Relaxed structures from a DFT study of interstitial O at the C core of the Frank partial of vacancy type in SiC (P63mc)

They can include metastable forms and reference structures, such as a clean host or a free molecule. Learned potentials proposed many of the starting structures, and made any amorphous part.

The defect in the dipole's cell (C360OSi360), relaxed in r2SCAN:
721
Lattice="15.9459 -19.0004 0.0069 16.0182 19.0004 0.1043 0 0 12.3107" pbc="T T T"
Si 19.47 -8.418 0.048
C 21.25 -8.972 0.05
C 14.196 -6.489 0.05
C 19.479 -6.533 0.072
Si 15.98 -5.925 0.069
Si 21.235 -5.854 0.075
C 16.029 -4.056 0.105
C 21.252 -3.99 0.095
C 10.715 -3.728 0.064
Si 17.791 -3.433 0.111
Si 12.548 -3.34 0.103
C 8.986 2.888 0.145
Si 21.247 3.985 0.147
C 10.694 5.619 0.119
Si 7.117 5.805 0.056
C 21.275 5.845 0.106
C 16.008 5.928 0.124
Si 12.46 6.38 0.119
Si 17.769 6.566 0.116
C 7.125 7.698 0.059
C 12.471 8.26 0.097
C 17.767 8.458 0.091
Si 10.666 8.7 0.085
Si 15.991 9.075 0.091
C 10.667 10.578 0.063
C 17.868 -1.561 0.151
C 12.682 -1.514 0.187
Si 10.968 -0.873 0.241
Si 16.126 -0.934 0.162
Si 21.355 -0.911 0.152
C 16.117 0.931 0.195
Si 14.379 1.549 0.209
Si 19.535 1.551 0.223
C 14.29 3.41 0.164
C 19.49 3.42 0.157
Si 10.731 3.754 0.16
Si 16.028 4.055 0.154
C 11.001 0.914 0.297
C 21.272 0.917 0.305
Si 9.157 1.021 0.437
Si 6.373 -0.167 1.152
O 6.805 1.4 1.179
C 4.49 -0.432 1.339
C 25.261 0.461 1.345
C 8.011 -3.371 1.399
C 2.617 -2.931 1.444
Si 4.439 -2.372 1.421
Si 0.798 0.325 1.423
C 16.79 -16.75 1.469
C 18.621 -14.186 1.52
C 13.236 -14.039 1.499
Si 15.034 -13.487 1.512
Si 20.396 -13.466 1.545
C 15.044 -11.569 1.542
C 9.732 -11.107 1.517
Si 13.288 -10.825 1.536
C 7.947 -8.403 1.501
Si 11.516 -8.156 1.538
C 6.167 -5.701 1.476
Si 7.979 -5.262 1.46
Si 24.226 -1.099 1.54
C 30.9 -0.305 1.536
Si 27.189 0.531 1.478
C 6.34 2.723 1.472
Si 2.671 2.888 1.471
C 20.398 -11.549 1.575
Si 18.604 -10.976 1.561
C 18.595 -9.08 1.581
C 13.268 -8.934 1.555
C 23.926 -8.725 1.601
Si 16.827 -8.448 1.577
Si 22.118 -8.287 1.596
C 16.843 -6.561 1.604
C 22.118 -6.422 1.611
C 11.523 -6.276 1.557
Si 18.608 -5.927 1.615
Si 13.34 -5.835 1.592
Si 23.867 -5.7 1.601
C 18.644 -4.056 1.643
C 13.397 -3.986 1.639
C 23.844 -3.881 1.598
Si 20.394 -3.398 1.643
Si 9.828 -3.041 1.61
Si 25.498 -2.97 1.593
C 29.113 -2.931 1.566
C 27.369 2.519 1.562
Si 29.191 3.026 1.574
Si 8.089 3.495 1.638
Si 23.877 3.796 1.577
C 8.06 5.341 1.619
C 23.933 5.641 1.588
Si 25.755 5.997 1.6
Si 9.799 6.149 1.647
Si 20.413 6.501 1.644
C 9.807 8.018 1.629
Si 7.986 8.402 1.606
C 15.124 8.422 1.635
C 20.416 8.381 1.621
Si 23.995 8.711 1.608
Si 13.331 8.945 1.632
Si 18.654 9.068 1.626
C 13.321 10.845 1.608
C 18.64 10.964 1.606
Si 11.514 11.308 1.602
Si 22.203 11.394 1.602
Si 16.856 11.624 1.604
C 11.499 13.222 1.589
C 16.837 13.544 1.583
Si 13.22 14.091 1.581
Si 18.633 14.15 1.576
Si 14.976 16.755 1.553
Si 15.179 -3.416 1.651
C 15.271 -1.552 1.699
C 20.487 -1.539 1.685
Si 13.541 -0.918 1.725
Si 18.726 -0.935 1.695
Si 16.952 1.562 1.733
C 11.679 3.323 1.706
C 16.892 3.437 1.697
C 22.092 3.357 1.691
Si 13.408 3.99 1.698
Si 18.638 4.052 1.692
C 13.372 5.844 1.664
C 18.639 5.927 1.659
Si 15.125 6.535 1.659
C 9.966 -1.216 1.812
C 13.553 0.925 1.755
C 18.69 0.929 1.752
Si 11.809 1.503 1.801
Si 22.165 1.513 1.883
C 8.777 -0.148 2.048
C 7.316 -0.705 2.623
Si 24.479 1.274 2.832
Si 7.203 -2.595 2.916
C 1.73 -0.328 2.949
Si 3.586 0.292 2.914
C 14.045 -16.691 3.004
Si 15.878 -16.096 3.013
C 15.917 -14.17 3.046
Si 12.384 -13.3 3.043
Si 8.85 -7.867 3.041
C 8.838 -5.973 3.021
Si 5.312 -4.978 3.009
C 5.348 -3.043 2.97
C 28.064 -0.269 3.039
C 3.601 2.242 2.997
Si 17.714 -13.547 3.063
C 17.719 -11.627 3.094
C 12.386 -11.388 3.07
Si 15.943 -10.965 3.087
Si 21.261 -10.855 3.126
Si 10.639 -10.577 3.06
C 15.936 -9.07 3.109
C 21.251 -8.973 3.13
C 10.604 -8.688 3.071
Si 14.179 -8.367 3.101
Si 19.471 -8.419 3.127
Si 24.802 -8.026 3.142
C 14.197 -6.489 3.129
C 19.48 -6.534 3.15
C 24.802 -6.157 3.139
Si 15.98 -5.926 3.147
Si 10.665 -5.588 3.098
Si 26.524 -5.26 3.135
C 10.713 -3.728 3.15
Si 22.99 -3.309 3.137
C 26.495 -3.331 3.129
Si 28.161 -2.33 3.1
C 23.153 -1.414 3.111
Si 29.966 0.356 3.071
Si 5.386 3.014 3.067
C 24.699 3.09 3.094
Si 26.545 3.322 3.111
C 5.374 4.946 3.089
C 26.603 5.243 3.135
Si 23.074 6.321 3.139
C 7.125 7.695 3.148
C 23.076 8.194 3.146
C 10.667 10.578 3.146
C 21.303 10.831 3.144
C 15.974 10.977 3.148
Si 14.176 11.553 3.143
Si 19.537 11.571 3.142
C 14.149 13.495 3.123
C 19.526 13.488 3.119
Si 15.93 14.184 3.118
C 15.905 16.115 3.095
Si 17.73 16.742 3.084
Si 21.235 -5.854 3.153
C 16.029 -4.056 3.184
C 21.252 -3.99 3.173
Si 17.791 -3.433 3.189
Si 12.549 -3.342 3.184
C 17.868 -1.561 3.229
Si 16.126 -0.934 3.24
Si 21.355 -0.911 3.23
C 8.986 2.883 3.184
C 14.29 3.41 3.242
C 19.49 3.42 3.235
Si 10.737 3.754 3.231
Si 21.247 3.985 3.225
Si 16.028 4.055 3.232
C 10.694 5.618 3.194
Si 7.122 5.801 3.154
C 21.275 5.845 3.185
C 16.008 5.928 3.202
Si 12.461 6.38 3.199
Si 17.769 6.566 3.194
C 12.471 8.26 3.176
C 17.767 8.458 3.17
Si 10.666 8.7 3.168
Si 21.32 8.944 3.156
Si 15.991 9.075 3.17
C 12.69 -1.516 3.27
Si 10.978 -0.878 3.317
C 16.116 0.93 3.271
Si 14.378 1.549 3.284
Si 19.534 1.551 3.301
C 11.027 0.913 3.368
C 21.272 0.917 3.383
Si 9.204 1.017 3.448
Si 6.351 0.193 4.275
C 4.494 -0.374 4.42
C 25.261 0.461 4.423
C 16.788 -16.753 4.545
Si 7.976 -5.255 4.546
C 8.006 -3.361 4.497
C 2.63 -2.912 4.52
Si 4.461 -2.327 4.494
Si 0.797 0.322 4.499
C 6.351 2.298 4.54
Si 2.669 2.878 4.547
C 18.621 -14.193 4.597
C 13.236 -14.039 4.577
Si 15.034 -13.488 4.59
Si 20.401 -13.48 4.635
C 15.044 -11.569 4.62
C 9.732 -11.106 4.595
Si 18.605 -10.981 4.641
Si 13.287 -10.825 4.613
C 13.268 -8.934 4.633
C 7.946 -8.401 4.58
Si 11.516 -8.156 4.617
C 11.524 -6.276 4.637
C 6.167 -5.696 4.556
C 29.113 -2.931 4.644
Si 24.226 -1.099 4.617
C 30.899 -0.306 4.612
Si 27.189 0.531 4.556
C 27.368 2.519 4.639
Si 14.975 16.754 4.631
C 20.398 -11.56 4.658
C 18.597 -9.084 4.659
C 23.928 -8.73 4.681
Si 16.829 -8.45 4.655
Si 22.12 -8.29 4.675
C 16.844 -6.562 4.682
C 22.119 -6.424 4.689
Si 18.609 -5.929 4.693
Si 13.341 -5.835 4.671
Si 23.867 -5.701 4.679
C 18.644 -4.057 4.721
C 13.398 -3.987 4.718
C 23.844 -3.882 4.676
Si 15.18 -3.417 4.729
Si 20.394 -3.398 4.721
Si 9.819 -3.025 4.688
Si 25.498 -2.97 4.671
Si 29.191 3.025 4.652
Si 8.041 3.32 4.704
Si 23.877 3.796 4.655
C 8.031 5.236 4.694
C 23.933 5.641 4.666
C 13.371 5.842 4.743
C 18.639 5.927 4.737
Si 25.755 5.997 4.678
Si 9.781 6.11 4.725
Si 15.125 6.535 4.738
Si 20.413 6.501 4.722
C 9.799 7.994 4.706
Si 7.985 8.395 4.688
C 15.123 8.421 4.713
C 20.416 8.382 4.7
Si 23.994 8.712 4.686
Si 13.331 8.944 4.71
Si 18.654 9.069 4.704
C 13.321 10.845 4.687
C 18.641 10.967 4.685
Si 11.514 11.307 4.682
Si 22.203 11.398 4.681
Si 16.859 11.628 4.682
C 11.499 13.222 4.668
C 16.842 13.55 4.661
Si 13.22 14.091 4.659
Si 18.64 14.162 4.653
C 15.274 -1.553 4.778
C 20.486 -1.539 4.762
Si 13.545 -0.917 4.804
Si 18.726 -0.935 4.773
C 13.557 0.926 4.834
C 18.69 0.929 4.83
Si 16.951 1.561 4.81
C 11.674 3.322 4.783
C 16.891 3.437 4.775
C 22.092 3.357 4.768
Si 13.406 3.99 4.776
Si 18.638 4.052 4.77
C 9.939 -1.187 4.881
Si 11.815 1.505 4.881
Si 22.165 1.513 4.96
C 8.753 -0.072 5.12
C 7.276 -0.569 5.681
Si 24.479 1.274 5.909
C 5.349 -3.017 6.046
Si 7.184 -2.528 5.976
C 1.723 -0.328 6.029
Si 3.57 0.3 5.993
C 14.045 -16.692 6.081
Si 15.878 -16.098 6.09
C 15.916 -14.172 6.124
Si 17.714 -13.552 6.139
Si 12.383 -13.3 6.121
C 12.385 -11.388 6.147
Si 10.638 -10.577 6.137
C 10.603 -8.688 6.149
Si 8.85 -7.865 6.119
C 8.838 -5.97 6.099
Si 5.316 -4.962 6.085
C 28.063 -0.269 6.117
Si 29.965 0.356 6.149
C 3.591 2.236 6.076
Si 5.407 2.91 6.103
C 17.718 -11.631 6.17
Si 15.943 -10.967 6.164
Si 21.266 -10.867 6.201
C 15.937 -9.072 6.186
C 21.255 -8.981 6.208
Si 14.18 -8.367 6.179
Si 19.474 -8.424 6.204
Si 24.802 -8.029 6.22
C 14.198 -6.49 6.206
C 19.482 -6.537 6.228
C 24.803 -6.159 6.217
Si 15.982 -5.927 6.225
Si 21.236 -5.855 6.231
Si 10.664 -5.581 6.173
Si 26.524 -5.26 6.213
C 10.711 -3.716 6.224
Si 22.99 -3.309 6.214
C 26.495 -3.331 6.206
Si 28.161 -2.33 6.178
C 23.153 -1.414 6.189
C 24.699 3.09 6.172
Si 26.545 3.322 6.188
C 5.385 4.882 6.154
C 26.603 5.243 6.212
Si 7.12 5.758 6.223
Si 23.074 6.321 6.216
C 7.128 7.667 6.221
C 23.076 8.194 6.223
C 17.767 8.458 6.247
Si 10.662 8.689 6.244
Si 21.32 8.945 6.234
Si 15.991 9.075 6.247
C 10.666 10.571 6.222
C 21.304 10.834 6.222
C 15.975 10.979 6.225
Si 14.177 11.553 6.221
Si 19.539 11.577 6.219
C 14.15 13.495 6.201
C 19.53 13.497 6.197
Si 15.931 14.185 6.196
C 15.907 16.115 6.173
Si 17.731 16.745 6.161
C 16.03 -4.057 6.261
C 21.252 -3.991 6.251
Si 17.792 -3.433 6.267
Si 12.548 -3.339 6.26
C 17.869 -1.561 6.307
C 12.684 -1.513 6.343
Si 16.127 -0.934 6.319
Si 21.355 -0.911 6.307
C 8.984 2.87 6.275
C 14.288 3.409 6.32
C 19.49 3.42 6.313
Si 10.73 3.749 6.31
Si 21.247 3.985 6.303
Si 16.027 4.054 6.31
C 10.688 5.61 6.273
C 21.275 5.845 6.262
C 16.008 5.928 6.28
Si 12.457 6.377 6.276
Si 17.768 6.566 6.272
C 12.469 8.257 6.253
Si 10.972 -0.873 6.391
C 11.033 0.916 6.448
C 16.117 0.931 6.35
Si 14.379 1.549 6.364
Si 19.534 1.551 6.379
C 21.272 0.917 6.46
Si 9.214 1.025 6.547
Si 6.354 0.222 7.374
C 4.494 -0.363 7.499
C 25.261 0.461 7.501
C 16.788 -16.753 7.624
C 6.169 -5.688 7.632
Si 7.975 -5.24 7.616
C 8.002 -3.332 7.559
C 2.631 -2.907 7.599
Si 4.461 -2.315 7.573
Si 0.794 0.322 7.579
Si 27.189 0.531 7.633
C 6.349 2.289 7.638
Si 2.669 2.879 7.625
C 18.621 -14.196 7.674
C 13.235 -14.04 7.654
Si 15.033 -13.488 7.667
Si 20.409 -13.508 7.7
C 15.043 -11.57 7.697
C 20.402 -11.576 7.727
C 9.731 -11.107 7.673
Si 18.608 -10.988 7.715
Si 13.287 -10.825 7.691
C 18.6 -9.088 7.736
C 13.268 -8.934 7.71
Si 16.83 -8.452 7.732
C 7.945 -8.403 7.655
Si 11.517 -8.155 7.693
C 11.524 -6.273 7.711
Si 13.341 -5.834 7.747
Si 25.498 -2.969 7.748
C 29.113 -2.931 7.721
Si 24.226 -1.099 7.695
C 30.897 -0.307 7.691
C 27.368 2.519 7.717
Si 29.19 3.025 7.729
Si 23.877 3.795 7.732
C 23.933 5.64 7.743
C 11.499 13.22 7.745
C 16.844 13.552 7.738
Si 13.22 14.09 7.736
Si 18.642 14.167 7.731
Si 14.975 16.754 7.709
C 23.928 -8.736 7.756
Si 22.122 -8.291 7.75
C 16.845 -6.563 7.76
C 22.12 -6.425 7.766
Si 18.609 -5.929 7.77
Si 23.868 -5.701 7.756
C 18.645 -4.058 7.799
C 13.399 -3.985 7.794
C 23.844 -3.882 7.754
Si 15.18 -3.416 7.806
Si 20.394 -3.398 7.798
Si 9.819 -3.019 7.765
C 20.487 -1.539 7.84
Si 8.036 3.312 7.792
C 22.092 3.356 7.846
Si 18.638 4.052 7.847
C 8.029 5.226 7.776
C 13.369 5.841 7.82
C 18.639 5.927 7.814
Si 25.755 5.997 7.756
Si 9.777 6.103 7.804
Si 15.123 6.534 7.815
Si 20.413 6.501 7.799
C 9.798 7.988 7.785
Si 7.984 8.386 7.761
C 15.122 8.421 7.79
C 20.416 8.382 7.777
Si 23.993 8.711 7.763
Si 13.33 8.943 7.787
Si 18.655 9.07 7.781
C 13.321 10.844 7.764
C 18.642 10.969 7.762
Si 11.514 11.305 7.758
Si 22.204 11.402 7.757
Si 16.86 11.629 7.759
C 15.271 -1.552 7.855
Si 13.541 -0.916 7.882
Si 18.726 -0.935 7.851
C 13.556 0.926 7.915
C 18.69 0.929 7.908
Si 16.951 1.562 7.889
C 11.671 3.321 7.864
C 16.891 3.437 7.853
Si 13.404 3.989 7.854
C 9.945 -1.185 7.961
Si 11.815 1.504 7.966
Si 22.165 1.512 8.038
C 8.758 -0.076 8.201
C 7.282 -0.572 8.76
Si 24.48 1.274 8.987
C 5.35 -3.017 9.123
Si 7.185 -2.53 9.054
C 1.724 -0.327 9.109
Si 3.572 0.303 9.073
C 14.045 -16.692 9.159
Si 15.877 -16.097 9.168
C 15.915 -14.171 9.2
Si 17.712 -13.55 9.215
Si 12.384 -13.301 9.198
C 17.716 -11.629 9.246
C 12.386 -11.388 9.225
Si 15.942 -10.966 9.241
Si 10.639 -10.577 9.214
C 10.604 -8.689 9.225
Si 8.851 -7.868 9.191
C 8.841 -5.975 9.166
Si 10.665 -5.583 9.248
Si 5.317 -4.963 9.163
C 28.064 -0.269 9.195
Si 29.965 0.356 9.228
C 3.591 2.239 9.157
Si 5.409 2.916 9.19
C 24.699 3.09 9.249
C 5.381 4.889 9.235
Si 17.732 16.747 9.239
Si 21.265 -10.862 9.27
C 15.936 -9.071 9.263
C 21.255 -8.978 9.281
Si 14.179 -8.367 9.256
Si 19.473 -8.422 9.281
Si 24.802 -8.028 9.295
C 14.198 -6.489 9.283
C 19.481 -6.536 9.305
C 24.803 -6.159 9.293
Si 15.981 -5.926 9.301
Si 21.236 -5.855 9.307
Si 26.524 -5.26 9.289
C 16.029 -4.056 9.338
C 21.252 -3.991 9.328
C 10.713 -3.718 9.298
Si 17.792 -3.433 9.344
Si 12.549 -3.339 9.336
Si 22.99 -3.309 9.292
C 26.495 -3.331 9.283
Si 28.161 -2.33 9.255
C 23.153 -1.414 9.266
Si 26.545 3.322 9.266
C 26.603 5.243 9.29
Si 7.118 5.761 9.3
C 21.275 5.845 9.34
Si 23.074 6.321 9.294
Si 17.768 6.566 9.349
C 7.127 7.669 9.297
C 23.076 8.194 9.3
C 12.468 8.256 9.331
C 17.767 8.458 9.324
Si 10.661 8.689 9.32
Si 21.32 8.945 9.31
Si 15.991 9.075 9.324
C 10.666 10.571 9.298
C 21.304 10.833 9.297
C 15.975 10.979 9.302
Si 14.177 11.554 9.298
Si 19.539 11.576 9.296
C 14.15 13.495 9.278
C 19.531 13.497 9.275
Si 15.932 14.186 9.273
C 15.907 16.116 9.251
C 17.868 -1.561 9.384
C 12.683 -1.513 9.422
Si 16.126 -0.934 9.396
Si 21.355 -0.911 9.385
C 16.116 0.931 9.429
Si 14.377 1.549 9.445
C 8.979 2.866 9.364
C 14.288 3.409 9.398
C 19.49 3.42 9.39
Si 10.727 3.747 9.393
Si 21.247 3.985 9.38
Si 16.027 4.054 9.388
C 10.687 5.609 9.352
C 16.008 5.928 9.357
Si 12.456 6.377 9.354
Si 10.97 -0.874 9.474
C 11.027 0.915 9.533
C 21.272 0.917 9.538
Si 19.535 1.551 9.457
Si 9.204 1.018 9.638
Si 6.364 0.196 10.467
C 8.015 -3.379 10.616
C 4.498 -0.367 10.577
C 25.261 0.461 10.578
C 16.788 -16.751 10.702
C 18.618 -14.188 10.749
C 13.236 -14.039 10.732
Si 15.034 -13.487 10.745
C 7.947 -8.403 10.732
C 6.168 -5.699 10.707
Si 7.981 -5.266 10.685
C 2.63 -2.91 10.677
Si 4.46 -2.323 10.651
Si 0.797 0.324 10.658
Si 27.189 0.531 10.711
C 6.345 2.316 10.74
Si 2.667 2.884 10.702
Si 20.392 -13.461 10.76
C 15.044 -11.569 10.774
C 20.393 -11.546 10.793
C 9.732 -11.107 10.75
Si 18.602 -10.975 10.79
Si 13.288 -10.825 10.768
C 18.595 -9.08 10.813
C 13.268 -8.934 10.787
C 23.927 -8.729 10.831
Si 16.827 -8.448 10.809
Si 22.12 -8.289 10.827
Si 11.517 -8.156 10.77
C 16.843 -6.561 10.837
C 22.119 -6.423 10.843
C 11.524 -6.276 10.787
Si 18.608 -5.928 10.847
Si 13.341 -5.834 10.824
Si 23.867 -5.701 10.833
C 23.844 -3.882 10.831
Si 9.822 -3.031 10.842
Si 25.498 -2.97 10.825
C 29.113 -2.931 10.799
Si 24.227 -1.099 10.773
C 30.899 -0.306 10.77
C 27.369 2.519 10.795
Si 29.191 3.025 10.807
Si 23.877 3.796 10.81
C 23.933 5.641 10.821
Si 25.755 5.997 10.833
Si 7.985 8.396 10.834
Si 23.994 8.711 10.84
C 13.321 10.845 10.84
C 18.641 10.966 10.838
Si 11.514 11.307 10.833
Si 22.203 11.396 10.833
Si 16.859 11.628 10.837
C 11.499 13.222 10.821
C 16.842 13.551 10.815
Si 13.22 14.091 10.813
Si 18.64 14.163 10.809
Si 14.976 16.755 10.786
C 18.644 -4.057 10.876
C 13.398 -3.986 10.871
Si 15.18 -3.416 10.883
Si 20.394 -3.398 10.876
C 15.271 -1.552 10.932
C 20.487 -1.539 10.918
Si 18.726 -0.935 10.928
Si 8.037 3.323 10.885
C 11.672 3.322 10.943
C 16.892 3.437 10.93
C 22.092 3.357 10.923
Si 13.404 3.989 10.932
Si 18.638 4.052 10.925
C 8.029 5.239 10.856
C 13.371 5.842 10.897
C 18.639 5.927 10.891
Si 9.78 6.11 10.883
Si 15.124 6.535 10.892
Si 20.413 6.501 10.876
C 9.798 7.995 10.863
C 15.123 8.421 10.867
C 20.416 8.382 10.854
Si 13.331 8.944 10.864
Si 18.654 9.069 10.857
C 9.94 -1.194 11.042
Si 13.541 -0.916 10.96
C 13.552 0.927 10.994
C 18.69 0.929 10.985
Si 16.951 1.562 10.966
Si 11.805 1.503 11.052
Si 22.165 1.513 11.116
C 8.733 -0.109 11.304
C 7.274 -0.717 11.798
Si 7.191 -2.612 12.099
Si 3.588 0.3 12.149
Si 24.48 1.274 12.065
C 14.046 -16.691 12.237
Si 15.878 -16.095 12.247
C 8.84 -5.978 12.248
Si 5.312 -4.984 12.239
C 5.342 -3.048 12.199
C 1.731 -0.324 12.187
C 3.599 2.252 12.239
Si 5.366 3.06 12.219
C 15.917 -14.169 12.279
Si 17.714 -13.545 12.293
Si 12.384 -13.3 12.276
C 17.719 -11.625 12.324
C 12.386 -11.388 12.303
Si 15.943 -10.965 12.319
Si 21.259 -10.854 12.349
Si 10.639 -10.578 12.292
C 15.936 -9.07 12.341
C 10.604 -8.689 12.303
Si 14.179 -8.366 12.334
Si 8.851 -7.87 12.271
Si 10.666 -5.588 12.326
Si 28.162 -2.33 12.333
C 23.153 -1.414 12.344
C 28.064 -0.269 12.273
Si 29.966 0.357 12.305
C 24.699 3.09 12.327
Si 26.545 3.322 12.344
C 5.358 4.981 12.287
C 15.906 16.116 12.328
Si 17.731 16.744 12.316
Si 24.802 -8.026 12.373
C 24.802 -6.157 12.371
Si 26.524 -5.26 12.367
Si 22.99 -3.309 12.37
C 26.495 -3.331 12.361
C 26.603 5.243 12.368
Si 23.074 6.321 12.372
C 23.077 8.194 12.378
Si 21.32 8.943 12.388
C 21.303 10.831 12.376
C 15.974 10.977 12.379
Si 14.176 11.553 12.375
Si 19.537 11.57 12.374
C 14.149 13.495 12.355
C 19.525 13.487 12.352
Si 15.93 14.184 12.35
